DFT results

tetragonal rhodium vanadium oxide (RhVO4) (I4_1md, tetragonal), on the lattice of RhTaO4 | PBEsol+DMFT | long-time d-shell moment in the paramagnet (maximum over sites): 0.033 μ_B | maximum instantaneous local moment of a d shell: 1.420 μ_B
hexagonal rhodium nickel phosphide (RhNiP) (P-62m, hexagonal) | HSE06 (remark: doubtful: the k-mesh, or the interpolation on it, may be too coarse) | N(E) within ~0.2 eV of E_F: 0.289 states/eV per atom